DFT results

Calculations on an O atom (bonded to 3 In and 1 Zn; 2.71 Å from the defect) at an O vacancy holding one H (charge -1; as H on metal; the missing O was bonded to 2 In and 2 Zn; nearest metals In at 1.5 Å, In at 2.1 Å, Zn at 2.5 Å, Zn at 2.6 Å and Ga at 3.9 Å) in InGaZnO<sub>4</sub> (amorphous, low density, 5.24 g/cm³) with DFT (r2SCAN) (remark: such values missed their lab check; a learned potential made the glass; metals trap two of the electrons, and in HSE06 such forms are almost never as stable as charge +1) yield a ¹⁷O quadrupole coupling C_Q (eQV_zz/h) of -2.45 MHz and a η (EFG) of 0.63.